Computed values

tetragonal Cd4S2SeTe (No. 121); PET-MAD-S 1.6 (machine-learned potential); enthalpy of formation: -0.73 eV per atom
orthorhombic AgPSnS4 (No. 74); DFT-LDA (remark: doubtful: it includes the strain energy of another functional's geometry); enthalpy of formation: -0.26 eV per atom
rhombohedral Mg3ZnSTe3 (No. 160); GGA-PBEsol; enthalpy of formation: -0.81 eV per atom
tetragonal Ag2TeI4 (No. 87); r2SCAN+D3(BJ)-ATM; enthalpy of formation: -0.39 eV per atom
orthorhombic MgTi2Pt2 (No. 71); GGA-PBEsol; enthalpy of formation: -0.65 eV per atom
trigonal WTiMoS6 (No. 156); HSE06+D3(BJ); enthalpy of formation: -1.16 eV per atom
RuNi2Si3 (P4/mmm); MACE-MPA-0 (machine-learned potential); enthalpy of formation: -0.41 eV per atom
Y3Zn (P4/mmm); PET-OMat-S (machine-learned potential); enthalpy of formation: -0.17 eV per atom
cubic AuSnBi (No. 216); RPA@r2SCAN (remark: doubtful: it includes the strain energy of another functional's geometry); enthalpy of formation: 0.02 eV per atom
hexagonal BaPtCu (No. 187); HSE06 hybrid DFT (remark: doubtful: it includes the strain energy of another functional's geometry); enthalpy of formation: -0.49 eV per atom
Ti4MoWAl6 (C2/m); HSE06 hybrid DFT; enthalpy of formation: -0.35 eV per atom
rhombohedral Pt4Si3Ge (No. 160); SCAN (remark: doubtful: it includes the strain energy of another functional's geometry); enthalpy of formation: -0.61 eV per atom
orthorhombic La2Co8AlGa (No. 71); GGA-PBEsol; enthalpy of formation: -0.17 eV per atom
monoclinic Zn3Sn2Te5 (No. 12); GGA-PBEsol; enthalpy of formation: -0.20 eV per atom
orthorhombic Mg2Cd2SeTe3 (No. 42); GGA-PBEsol; enthalpy of formation: -0.66 eV per atom
tetragonal LaSnC (No. 129); GAM; enthalpy of formation: 0.64 eV per atom
hexagonal TiIrGe (No. 194); PET-OMAD-S (machine-learned potential); enthalpy of formation: -0.70 eV per atom
trigonal MgCd3Te4 (No. 156); TM; enthalpy of formation: -0.46 eV per atom
rhombohedral InGa2Al2P5 (No. 160); optB88-vdW (remark: doubtful: it includes the strain energy of another functional's geometry); enthalpy of formation: -0.48 eV per atom
orthorhombic Pd4ZnCuAl2 (No. 65); r2SCAN meta-GGA; enthalpy of formation: -0.69 eV per atom
Pb4SnTe5 (I4/mmm); optB88-vdW; enthalpy of formation: -0.47 eV per atom
cubic Ba2AsTaO6 (No. 225); r2SCAN+rVV10; enthalpy of formation: -2.75 eV per atom
rhombohedral In2Ga3AsSb4 (No. 160); TPSS (remark: doubtful: it includes the strain energy of another functional's geometry); enthalpy of formation: -0.12 eV per atom
monoclinic BaSr2CaSe4 (No. 10); SG4 (remark: doubtful: it includes the strain energy of another functional's geometry); enthalpy of formation: -1.97 eV per atom
InAl7As5Bi3 (R3m); GGA-PBEsol; enthalpy of formation: -0.15 eV per atom
monoclinic Ta4CN3 (No. 6); MACE-MPA-0 (machine-learned potential); enthalpy of formation: -0.81 eV per atom
trigonal Ga2Al2AsBi3 (No. 156); optPBE-vdW; enthalpy of formation: -0.03 eV per atom
cubic LiTaOsGe (No. 216); PET-OMat-S+D3(BJ) (machine-learned potential); enthalpy of formation: -0.41 eV per atom
InAlZnO4 (R3m); DFT-LDA (remark: doubtful: it includes the strain energy of another functional's geometry); enthalpy of formation: -2.40 eV per atom
orthorhombic Nb3Mo3Al2 (No. 25); HSE06 hybrid DFT (remark: doubtful: it includes the strain energy of another functional's geometry); enthalpy of formation: -0.25 eV per atom
tetragonal Ca2CuAl7 (No. 99); r2SCAN meta-GGA; enthalpy of formation: -0.29 eV per atom
orthorhombic WNi2 (No. 71); GGA-PBEsol; enthalpy of formation: -0.10 eV per atom